| Compound | Case | Functional | Remark | Harmonic wave number of the lowest-energy mode in the band [1/cm] | ω_harm (highest mode of the band) [1/cm] | Band position in the harmonic approximation with the electric vector perpendicular to the surface [1/cm] | Band position (harmonic, electric vector parallel to the surface) [1/cm] |
|---|---|---|---|---|---|---|---|
| α-cristobalite SiO2(101) with 4.9 single silanols per nm² | band of the rock of CH3 bonded to In (the higher in wavenumber of 2 such; 2 modes per cell) at the reacting site after the step Hf-O-H* + InMe3 → Hf-O-InMe2* + CH4 (earlier: HfCl4 binds at O-H and loses Cl as HCl, then H2O replaces the grafted group's Cl with OH, releasing HCl (three times)), 1.6 nm² cell | r2SCAN+rVV10 | such values missed their lab check in r2SCAN+rVV10; the product may have lower forms | 732 | 741 | 741 | 735 |